trigonal HgGaIO6 in P-31c, No. 163 | r2SCAN+rVV10 | shear elastic modulus 36 GPa | elastic modulus 98 GPa
hexagonal ErMgNi in P-62m, No. 189, without spin polarization | r²SCAN | crystallographic density D_x 7.17 g/cm^3 | DOS(E_F) 0.818 per eV per atom
hexagonal ordered W0.75Mo0.25C in P-6m2, No. 187 | r²SCAN | shear elastic modulus 286 GPa | elastic modulus 691 GPa
Mg2InO2(BO3) ludwigite, (101) surface plane | r2SCAN+rVV10 (remark: may be polar) | surface energy 1.52 J/m²
orthorhombic Pd4Au2Hg2Sb in Cmmm, No. 65, (150) surface plane | r²SCAN | E_vac − E_F 4.52 eV
rhombohedral BiSb4Te2 in R-3m, No. 166 | r2SCAN+D4 | formation energy per atom -0.08 eV atom⁻¹
tetragonal Dy2CF2 in P4/nmm, No. 129 | r2SCAN+rVV10 | crystallographic density D_x 9.11 g/cm^3 | energy relative to competing phases 156 meV per atom | DOS(E_F) 0.06 per eV per atom
tetragonal beta-bismuth(III) oxide, start: r²SCAN, carriers: electrons | G0W0 from r2SCAN, with spin-orbit coupling where it matters, at 300 K | electron DOS effective mass (G0W0) 0.36 m0
orthorhombic PtRuP8F24 in Amm2, No. 38 | HSE06+D3 | formation energy per atom -2.37 eV atom⁻¹
orthorhombic Hg3Pb in Cmcm, No. 63 | r²SCAN | shear elastic modulus 4.5 GPa | elastic modulus 12.8 GPa
orthorhombic MnFe4Co2Al in Pmma, No. 51 | r²SCAN | max. atomic moment 3.18 μ_B | net magnetization 0.00 T | absolute spin polarisation at the Fermi level 0.00 % | energy gain of the FM state over the most stable alternative spin configuration -14.7 meV per magnetic atom
tetragonal BaPdSnSe4 in I4/mcm, No. 140 | r²SCAN | formation energy per atom -0.98 eV atom⁻¹